Compound, Case, Functional, Remark, "Shortest interfacial Ni–Si bond, adsorbate Ni to surface Si [Å]", Shortest bond between an Ni atom of the adsorbate and an Ni atom of the surface [Å], "Shortest interfacial C–Ni bond, adsorbate C to surface Ni [Å]", "Shortest interfacial N–Ni bond, adsorbate N to surface Ni [Å]", "r_max(C–C), adsorbate-internal bonds [Å]", d_Ni–C of the adsorbed species [Å]
NiCp(NO) adsorbed on Ni-terminated δ-Ni2Si(100) (axes b < a < c) precovered with 3.8 Cl per nm², 1.05 nm² cell, rev-vdW-DF2, "the layer rearranges into a higher form than its reference, and a lower one may exist; an adsorbate's ring lies on the surface, and has nearly left its metal", 2.31, 2.50, 2.15, 1.83, 1.48, 2.01